DFT results

r2SCAN+rVV10 run on clean Ge(100)-p(2×2) with buckled dimers, N atom (in C6H18HfN3; bonded to 2 C, and to Ge of the surface) of the adsorbed product of the step Hf(NMe2)3* → Hf(NMe2)2* + NMe2* (earlier: Hf(NMe2)4 dissociates at its bond to NMe2), coverage = 0.78/nm2 (remark: the product may have lower forms) finished: shortest bond length N-C = 1.40 Å, longest bond length N-C = 1.45 Å, bond length N-Ge (to the surface) = 1.91 Å, height above the adsorbate-free surface's top heavy atom = 1.2 Å